DFT results

crystal & symmetry & case & theory & remark & result \\
\hline
PdCo2RhO6 & R3 & R3 order with 100% unlike pairs & GGA-PBEsol & - & unit cell dimension a 4.964 angstrom; lattice parameter c 13.42 angstrom; mass per unit volume 7.363 g/cm^3; average nearest-neighbor distance ⟨d_NN⟩ 1.915 angstrom \\
cubic UAs & Pm-3m & - & HSE06 hybrid DFT & - & total magnetic moment per atom 1.5 μ_B/atom \\
monoclinic In₈Bi₂AsP₃ & Pm & - & HSE06 hybrid DFT & - & V/N 25 Å³/atom \\
cubic perovskite SrSiO₃ & - & -1% (001) biaxial strain & r2SCAN0 & - & computed band gap 6.5 eV \\
orthorhombic CuO₂F & C222₁ & - & SG4 & - & electronic DOS in a window of about ±0.2 eV centered on the Fermi energy 0.140 states/eV per atom \\
monoclinic Hf₄N₃ & C2/m & -2% (001) biaxial strain & PET-OMAD-S (machine-learned potential) & - & total energy per atom referenced to zero strain 12.50 meV atom⁻¹; average in-plane normal stress (+ tensile, − compressive) -8.069 GPa \\
orthorhombic In₃B₅N₆As₂ & Pmm2 & - & r2SCAN+D3(BJ) & doubtful: it relaxed to a cell whose proportions differ from the given one's by over 8% & V/N 16 Å³/atom \\
trigonal Bi₄Sb₂Se₃ & P-3m1 & - & TASK & - & directionally averaged hole effective mass (harmonic mean) 0.192 m_e \\
orthorhombic Ir₆NiRu & Cmmm & +2.4% (001) biaxial strain & r2SCAN meta-GGA & doubtful: the average over energy may be far from the value at the Fermi level itself, and can even change the other way & electronic DOS in a window of about ±0.2 eV centered on the Fermi energy 1.121 states/eV per atom \\
orthorhombic Ca₄O₂TeSe & Amm2 & - & r2SCAN meta-GGA & - & V/N 23 Å³/atom \\
trigonal GaAl₂B₅N₈ & P3m1 & - & vdW-DF2 & - & V/N 12 Å³/atom \\
GdCoGe3 & Cmmm & - & r2SCAN meta-GGA & - & computed band gap 0.0 eV \\